First-principles data

We ran HSE06 on r2SCAN geometries on a Zn atom (neighbours O at 1.96, 2.05, 2.06 and 2.07 Å; nearest metal In at 3.10 Å; 2.22 Å from the defect) at an O vacancy with one H 2.5 Å away (charge 0; as H on metal; the missing O was bonded to 1 In, 1 Ga and 1 Zn; the metals nearest to the vacant site are In at 2.0 Å, Zn at 2.2 Å, In at 2.6 Å, Ga at 3.1 Å and Zn at 3.1 Å) in InGaZnO₄ in a low-density amorphous state at 5.24 g/cm³ (remark: a learned potential made the glass; this form is never the stable one in HSE06) and found that its s-like net spin within the atom's PAW radius is 0.007 electrons, its p component of the local spin magnetization in the PAW sphere is 0.016 electrons and its d-orbital spin population in the atom's PAW sphere is 0.012 electrons.